{"compound": "bare monoclinic WO3(001) substrate", "system": "ordered monolayer of the thiol C6H5F9S (R-SH → RS* + H*, R = 1H,1H,2H,2H-perfluorohexyl, H* on a surface anion), 3.69 molecules per square nanometre, with 2 in the computational cell", "method": "r²SCAN+rVV10 on rev-vdW-DF2 geometries", "remark": "this kind of calculation missed its lab check; such changes were mostly too negative; protons moved, so the layer isn't quite the equation's product", "work function change upon coating (vacuum level shift, no band bending) [eV]": -0.58}
{"compound": "bare Cu(100) substrate", "system": "ordered monolayer of the thiol C11H24S (R-SH → RS* + ½ H2, R = undecyl), 4.51 molecules per square nanometre, with 2 in the computational cell", "method": "optB88-vdW on rev-vdW-DF2 geometries", "remark": "this kind of calculation missed its lab check; without the metal adatoms that real thiolates bind; such changes were mostly too negative; noisy by about 0.05 eV", "work function shift ΔΦ on coating [eV]": -1.79}